Simulation summary

At the HSEsol level, the (100) facet of Sr₂Au₂Al (Fdd2, orthorhombic) (10.8 Å film) (remark: doubtful: it includes the strain energy of another functional's geometry) shows a surface formation energy of 0.74 J/m².
According to vdW-DF2, BaCu2Al (Pmmn) has an atomic volume of 25.0 Å^3/atom.
According to HISS, the (101̄1) facet of PtAg₂ (P3̄m1, trigonal) (6.9 Å film) has an electronic density of states near the Fermi level (within about 0.2 eV) of 0.310 states/eV per atom.
According to OFR2, the (111) facet of Rh₃Ga (Pm3̄m, cubic) (10.9 Å film) has an electronic density of states near the Fermi level (within about 0.2 eV) of 1.325 states/eV per atom.
According to SCAN+rVV10, RbNiBr₃ (P6₃/mmc, hexagonal) (remark: not the ground state) has a largest atomic spin magnetic moment of 1.553 μ_B.
At the DFT-HSE06 level, the (110) facet of MgHfNiZn (F4̄3m, cubic) (6.7 Å film) (remark: doubtful: it includes the strain energy of another functional's geometry) shows a surface formation energy of 1.55 J/m².
At the DFT-r2SCAN level, the (110) facet of CsTiSeS₂ (P1̄, triclinic) (10.3 Å film) shows a calculated electronic band gap of 0.45 eV.
At the HISS level, the (100) facet of MoCo₃Ni₄ (I4/mmm, tetragonal) (5.2 Å film) shows an electron work function of 4.11 eV.
At the rev-vdW-DF2 level, CaScTiPt₂ (I4̄m2, tetragonal) shows an atomic volume of 21.2 Å^3/atom.
According to r²SCAN+rVV10, a neutral Al-on-Mn antisite defect in Mn₂AgAl₃ (P4/mmm, tetragonal) (24-atom cell) has an electronic density of states near the Fermi level (within about 0.4 eV) of 0.389 states/eV per atom, a spin polarization around the Fermi energy of -10.65 %, a total spin magnetic moment of the cell of 19.52 μ_B and a largest atomic spin magnetic moment of 3.024 μ_B.
According to r²SCAN+D3(BJ)-ATM, Rh incorporated on the Si sublattice in cubic CaSiO₃ perovskite (1 in 8) has a total spin magnetic moment of the cell of 1 μ_B and a largest atomic spin magnetic moment of 0.442 μ_B.
As measured, CuInS2 (chalcopyrite, I-42d) has an electron affinity of 4.04 eV. At the HISS level, the (010) facet of CuInS₂ (Pna2₁, orthorhombic) (3.9 Å film) shows an EA of 3.54 eV.